formula, space group, system, method, remark, result
PtCa2O4, Pbam, -, GGA-PBEsol, doubtful, hole effective mass (harmonic mean over directions) 2.010 m0
Pt2ZrSe5Te, Cm, "nanosheet, 3-layer slab", r2SCAN+D3(BJ), -, hole effective mass (harmonic mean over directions) 3.660 m0
MgPbP2, I-42d, -, r²SCAN, -, hole effective mass (harmonic mean over directions) 0.214 m0; G_Hill 25.27 GPa; modulus of elasticity (Hill average) 65.72 GPa; c11 74.77 GPa; c12 44.32 GPa; c13 44.54 GPa
zinc molybdate, C2/c, -, r2SCAN+rVV10, -, hole effective mass (harmonic mean over directions) 1.432 m0
GaIn4P2As3, C2, -, r²SCAN, -, hole effective mass (harmonic mean over directions) 0.104 m0
Ag2Li4NaKI8, Cm, -, HISS, -, hole effective mass (harmonic mean over directions) 1.507 m0; ΔE_mix vs. Aem2 NaLi2AgI4 and Aem2 KLi2AgI4 3.226 meV atom⁻¹
Ir2NbYSb2, Pmn21, -, GGA-PBEsol, -, hole effective mass (harmonic mean over directions) 0.556 m0; G_Hill 65.95 GPa; modulus of elasticity (Hill average) 172.0 GPa; VRH Poisson's ratio 0.304; v_L (polycrystal) 4.691 km/s
PtSn2S6, R-3, -, TASK, -, hole effective mass (harmonic mean over directions) 1.089 m0
Ga2TeSe, C2/m, "nanosheet, 3-layer slab", MS0, -, hole effective mass (harmonic mean over directions) 2.108 m0
palmierite-type Mo2PbK2O8, -, -, GAM, -, hole effective mass (harmonic mean over directions) 1.178 m0
In2YRbI6, R3, -, LDA, -, hole effective mass (harmonic mean over directions) 0.600 m0
Sr4As2ClBr, P2/m, -, GGA-PBEsol, -, hole effective mass (harmonic mean over directions) 0.556 m0; G_Hill 18.69 GPa; modulus of elasticity (Hill average) 46.62 GPa; highest Γ-point phonon frequency of the simulation cell 175.3 cm-1; VRH Poisson's ratio 0.247; v_L (polycrystal) 3.684 km/s
anti-Ruddlesden–Popper Ca4As2O, I4/mmm, -, r²SCAN, -, hole effective mass (harmonic mean over directions) 0.504 m0
Sr5N2Se2, C2/m, -, r²SCAN, -, hole effective mass (harmonic mean over directions) 1.688 m0; G_Hill 23.12 GPa; modulus of elasticity (Hill average) 59.75 GPa; VRH Poisson's ratio 0.292; v_L (polycrystal) 4.264 km/s; aggregate shear-wave velocity V_S 2.310 km/s
Al3In2P2As3, Imm2, -, r2SCAN+D4, -, hole effective mass (harmonic mean over directions) 0.263 m0
RbCsH2Br3Cl, C2, -, GGA-PBEsol, doubtful, hole effective mass (harmonic mean over directions) 1.112 m0
Ag3Sc2YS6, P31m, -, GGA-PBEsol, -, hole effective mass (harmonic mean over directions) 0.701 m0; G_Hill 23.49 GPa; modulus of elasticity (Hill average) 63.79 GPa; highest Γ-point phonon frequency of the simulation cell 346.5 cm-1; ΔE_mix vs. P3m1 YAgS2 and P3m1 ScAgS2 2.271 meV atom⁻¹; VRH Poisson's ratio 0.358
orthorhombic potassium niobium oxide, -, -, r²SCAN, doubtful, hole effective mass (harmonic mean over directions) 1.591 m0
Sn2Pb2SSe3, P4mm, -, HLE16, -, hole effective mass (harmonic mean over directions) 0.173 m0
VMn2Ca2O8, C2, -, r²SCAN, doubtful, hole effective mass (harmonic mean over directions) 2.848 m0
HgZnBa4AsP3, P1, -, GGA-PBEsol, -, hole effective mass (harmonic mean over directions) 0.254 m0; ΔE_mix vs. P1 Ba4Hg2AsP3 and P1 Ba4Zn2AsP3 3.031 meV atom⁻¹
GeSSe, Pccm, -, mBJ, -, hole effective mass (harmonic mean over directions) 2.289 m0
Sn2Ge3Se2Te3, R3m, -, GGA-PBEsol, doubtful: the gap is so narrow that the bands may be inverted, hole effective mass (harmonic mean over directions) 0.151 m0
Sn3S4Se2, C2/m, "nanosheet, 2-layer slab", GLLB-SC, -, hole effective mass (harmonic mean over directions) 0.404 m0